First-principles data

At the MACE-MPA-0+D3(BJ) (machine-learned potential) level, CuAlS2 [P63/mmc] ([11-20] axis strained by +2.4%, remaining dimensions unchanged) shows an energy relative to the unstrained cell of 3.611 meV/atom and a uniaxial stress, positive in tension of 2.648 GPa.
According to MACE-MPA-0+D3(BJ) (machine-learned potential), 4H-ZnS (+4.5% shear, axes [1-100] and [11-20]) has an energy relative to the unstrained cell of 3.590 meV/atom and a shear stress of 1.314 GPa.
According to Stillinger-Weber (force field), CdZn2STe2 [I-4m2] (uniaxial strain ∥ [001]: +3%) has an energy relative to the unstrained cell of 3.560 meV/atom and a uniaxial stress, positive in tension of 1.436 GPa.
According to SCAN, hexagonal La2O3 [P-3m1] (+5.4% shear strain between [1-100] and [0001]) has an energy relative to the unstrained cell of 9.621 meV/atom and a shear stress of 3.560 GPa.
At the r2SCAN level, Ag2HgGeS4 [I-42m] (biaxially strained by -1% in the (001) plane) shows an energy relative to the unstrained cell of 0.780 meV/atom and a mean in-plane stress, positive in tension of -0.545 GPa.
According to MACE-MPA-0 (machine-learned potential), Mg3Zn3S2Se4 [Cm] (-1% uniaxial strain along [010]) has an energy relative to the unstrained cell of 0.453 meV/atom and a uniaxial stress, positive in tension of -0.602 GPa.
At the LDA level, Cd2Sn2As2BiSb [C2] (uniaxial strain ∥ [100]: +2.4%) shows an energy relative to the unstrained cell of 2.595 meV/atom and a uniaxial stress, positive in tension of 1.150 GPa.
At the MS2 level, PbCdSnS3 [P3m1] (under biaxial strain of +1.5% in the (0001) plane, other dimensions fixed) shows an energy relative to the unstrained cell of 4.426 meV/atom and a mean in-plane stress, positive in tension of 2.106 GPa.
At the SevenNet-l3i5 (machine-learned potential) level, Cs2Ga2As2O [C2/m] (+6.75% shear strain between [100] and [010]) shows an energy relative to the unstrained cell of 4.979 meV/atom and a shear stress of 0.832 GPa.
At the rigid-ion Morse (force field) level, rock-salt CaO [Fm-3m] (-3% biaxial strain in the (111) plane) shows an energy relative to the unstrained cell of 14.84 meV/atom and a mean in-plane stress, positive in tension of -6.032 GPa.
At the r2SCAN+rVV10 level, ThCdNAs [R-3m] (uniaxial strain ∥ [11-20]: -0.75%) shows an energy relative to the unstrained cell of 0.462 meV/atom and a uniaxial stress, positive in tension of -0.959 GPa.
According to r2SCAN, MgZn4Se3Te2 [R3m] (under biaxial strain of +2% in the (0001) plane, other dimensions fixed) has an energy relative to the unstrained cell of 7.737 meV/atom and a mean in-plane stress, positive in tension of 2.285 GPa.
At the SevenNet-l3i5 (machine-learned potential) level, LiAgGa2S4 [I-42m] (+2.4% biaxial strain in the (001) plane) shows an energy relative to the unstrained cell of 5.147 meV/atom and a mean in-plane stress, positive in tension of 1.601 GPa.
At the PBEsol level, Cd2Zn2S3Se [Cmm2] (uniaxial strain ∥ [010]: +1.2%) shows an energy relative to the unstrained cell of 0.656 meV/atom and a uniaxial stress, positive in tension of 0.775 GPa.
At the LDA level, TiO2(B) (+1.5% shear, axes [001] and [010]) shows an energy relative to the unstrained cell of 0.476 meV/atom and a shear stress of 0.882 GPa.
According to rSCAN, K2HfH6 [P-62m] (biaxially strained by +0.5% in the (0001) plane) has an energy relative to the unstrained cell of -0.089 meV/atom and a mean in-plane stress, positive in tension of 0.479 GPa.
At the MACE-MPA-0 (machine-learned potential) level, In4GaP5 [I-4] (-1.5% uniaxial strain along [100]) shows an energy relative to the unstrained cell of 1.130 meV/atom and a uniaxial stress, positive in tension of -0.944 GPa.
According to PET-OMat-S (machine-learned potential), SnSi2 [I41/amd] (biaxially strained by -1.5% in the (001) plane) has an energy relative to the unstrained cell of 3.924 meV/atom and a mean in-plane stress, positive in tension of -1.697 GPa.
According to PBEsol, RbNaZnS2 [C2/c] (+1.8% shear, axes [010] and [100]) has an energy relative to the unstrained cell of 0.338 meV/atom and a shear stress of 0.240 GPa.
According to SevenNet-l3i5 (machine-learned potential), NbCoNiAl [F-43m] (uniaxial strain ∥ [111]: +1%) has an energy relative to the unstrained cell of -0.922 meV/atom and a uniaxial stress, positive in tension of -0.269 GPa.
At the N12 level, Cu2O [Pn-3m] (+1.5% uniaxial strain along [111]) shows an energy relative to the unstrained cell of 0.043 meV/atom and a uniaxial stress, positive in tension of 0.154 GPa.
According to PET-MAD-S 1.6 (machine-learned potential), Nb4N5 [I4/m] (under biaxial strain of +1.6% in the (001) plane, other dimensions fixed) has an energy relative to the unstrained cell of 10.23 meV/atom and a mean in-plane stress, positive in tension of 8.642 GPa.
According to CHGNet 0.3.0+D3(BJ) (machine-learned potential), ordered AgBr0.2I0.8 [I4/mmm] (under biaxial strain of +2% in the (110) plane, other dimensions fixed) has an energy relative to the unstrained cell of 4.890 meV/atom and a mean in-plane stress, positive in tension of 1.248 GPa.
At the optPBE-vdW level, ScAgSSe [Cm] (biaxially strained by -2% in the (010) plane) shows an energy relative to the unstrained cell of 6.020 meV/atom and a mean in-plane stress, positive in tension of -2.227 GPa.